DFT results

compound & system & method & structural deformation energy of the sheet [eV] \\
\hline
one Sr atom on free-standing monolayer h-BN with a 21.8° tilt boundary of pentagons and heptagons, with N-N bonds & at the transition state for passing through & r2SCAN+rVV10 & 9.93 \\
one Cd atom on free-standing monolayer 1H-WS2 with two neighbouring S vacancies in the upper face & at the transition state for passing through & r2SCAN+rVV10 & 6.79 \\